Crystal	Symmetry	Case	Functional	Remark	Result
α-quartz SiO2	P3221	B on Si's site next to Mg on Si's site, charge 0, C1 symmetry, local vibrational mode: the 4th highest of 4, in a phonon gap	r2SCAN	may lie within the host's longitudinal optical band	mode kinetic energy fraction on O at 1.38 Å from the defect's B 0.03
c-Si	-	Au at a substitutional site complexed with H at an interstitial site, charge +1, C1 symmetry, local vibrational mode: the highest of 2, mainly a stretch of Au-H	r2SCAN	-	fraction of the mode's kinetic energy localized on the defect's H atom 0.99; tilt of the defect H atom's oscillation direction away from ⟨111⟩ 14 °
4H-SiC	-	Sc incorporated on the Si sublattice complexed with the C self-interstitial, 4H polytype, charge -1, Cs symmetry, local vibrational mode: the 3rd highest of 3, mostly of atoms other than the defect's C, in a phonon gap	r2SCAN	-	kinetic energy distribution (KED) fraction for one carbon atom in the vicinity of the defect 0.28; fraction of the mode's kinetic energy on one C atom 1.35 Å from the defect C atom 0.26; kinetic energy distribution (KED) fraction for one silicon atom in the vicinity of the defect 0.07; mode KE fraction on one Sc (2.10 Å from defect C) 0.06; fraction of the mode's kinetic energy localized on the defect's C atom 0.04
wurtzite GaN	-	F incorporated on the N sublattice complexed with H at an interstitial site, charge +1, C1 symmetry, local vibrational mode: the 3rd highest of 4	r2SCAN	-	fraction of the mode's kinetic energy localized on the defect's H atom 0.69; fractional contribution of a nearby nitrogen atom to the kinetic energy of the mode (greater of 2 such contributions) 0.09; fraction of the mode's kinetic energy on a nearby N atom (smaller contribution of 2 such atoms) 0.08; angle between the c axis and the displacement of the defect H atom 34 °